DFT results

| Compound | Symmetry | Method | Volume [Å³/atom] |
|---|---|---|---|
| TlBiSTe | R3m | PET-OMAD-S (machine-learned potential) | 29.7 |